First-principles data

Crystal, Symmetry, System, Method, Remark, Result, experimental value
Pt2Pd3Cu, P4/mmm, "(110) surface, 5.8 Å film", r2SCAN+SOC, -, work function φ 5.17 eV, -
In₂PAs, Cm, "neutral phosphorus monovacancy (site 2 of 4), 32-atom cell, from the pure elements", r2SCAN meta-GGA, -, defect formation energy 2.75 eV, -
Y2Sc2CSb2, I4/mmm, "neutral C vacancy, 35-atom cell, from the pure elements", HSE06 hybrid DFT, doubtful: it includes the strain energy of another functional's geometry, defect formation energy 1.86 eV, -
SnGe2Te3, P3m1, "sheet, 1 layer", DFT-LDA, -, computed E_g 0.00 eV, -
In3Al4AsSb6, R3m, "neutral In vacancy (next to 1 As and 3 Sb), 42-atom cell", PBEsol0, -, computed energy separation between the highest filled and lowest empty states 0.000 eV, -
hafnium telluride Hf₃Te₂, I4/mmm, -, OFR2, -, "near-Fermi-level density of states (DOS, window half-width ≈ 0.4 eV) 0.568 states/eV per atom", -
ScCuAg₄ intermetallic, R3m, -, PET-MAD-S 1.6 (machine-learned potential), -, compression modulus 91 GPa, -
Ga₂In₆PNAs₆, P1, -, r2SCAN meta-GGA, -, mean atomic volume 24.8 A^3/atom, -
InRhBr6, C2, "sheet, 1 layer", r2SCAN+D3(BJ), -, cleavage energy 0.20 J/m^2, -
calcium copper oxide CaCuO₂, P4/mmm, "zirconium substituting for calcium, 1 in 8", GGA-PBEsol, -, "near-Fermi-level density of states (DOS, window half-width ≈ 0.4 eV) 0.162 states/eV per atom", -
zirconium aluminum nitride Zr₂AlN, C2/m, -, HSEsol, -, "near-Fermi-level density of states (DOS, window half-width ≈ 0.4 eV) 0.293 states/eV per atom", -
Sr3CaO4, Cmmm, "S substituting for O (next to 2 Ca and 4 Sr), 1 in 16", GGA-PBEsol, -, substitution energy E_sub 2.43 eV, -
potassium sodium mercury arsenide K₂Na₂HgAs₂, R3̄m, "(112̄0) surface, 13.3 Å film", MS0, -, E_vac − E_CBM 2.40 eV, -
hafnium titanium vanadium selenide HfTi₂VSe₈, P2/m, "atomically thin sheet, 1 layer", HSE06+D3(BJ), -, computed E_g 0.00 eV, -
h-tungsten trioxide, P6/mmm, "silver substituting for tungsten, 1 in 6", GGA-PBEsol, "doubtful: the moment doesn't fit the electron count, so bands are partly filled on this k-mesh", total spin magnetic moment of the cell 0.683 μB; maximum site-projected spin moment 0.062 μB, -
ZrHf₆CN₆, Cm, -, r2SCAN meta-GGA, -, "near-Fermi-level density of states (DOS, window half-width ≈ 0.4 eV) 0.266 states/eV per atom", -
TiRu₂Ni₃Al₄ intermetallic, P4mm, "(110) surface, 6.3 Å film", HSE12s, doubtful: it includes the strain energy of another functional's geometry, E_surf 2.13 J/m^2, -
Sr₃SSe₂, P3̄m1, "(112̄0) surface, 10.8 Å film", GGA-PBEsol, -, valence band maximum below the vacuum level 4.05 eV, -
Ba₂Ag₄Zn₃Ga intermetallic, P4̄m2, "neutral silver monovacancy (site 1 of 3), 30-atom cell", GGA-PBEsol, -, "near-Fermi-level density of states (DOS, window half-width ≈ 0.4 eV) 0.546 states/eV per atom", -
tantalum molybdenum oxide TaMoO₄, Cmmm, -, HISS, -, computed E_g 0.00 eV, -
indium phosphide (InP), P4₂/mnm, -, TASK, -, computed E_g 1.92 eV, "InP (zincblende, F-43m): band gap 1.34 eV (300 K, direct)"
calcium iridate (CaIrO₃), P6₃22, "rhodium substituting for iridium, 1 in 6", PBEsol+DMFT, -, maximum dynamically screened moment of a d shell in the paramagnetic state 0.000 μB; largest instantaneous d-shell moment m_inst 1.143 μB, -
Pd₈Cu intermetallic, -, "(110) slab, about 12 Å thick ({100} on the underlying cubic axes), with Ni for the outermost Pd", r2SCAN meta-GGA, -, "near-Fermi-level density of states (DOS, window half-width ≈ 0.2 eV) 0.881 states/eV per atom; spin polarisation in the vicinity of the Fermi level -55.14 %; maximum site-projected spin moment 1.110 μB", -
scandium indium nitride ScInN₂, P1, "neutral interstitial scandium, 24-atom cell, from the pure elements", TPSS, doubtful: it includes the strain energy of another functional's geometry, defect formation energy 1.43 eV, -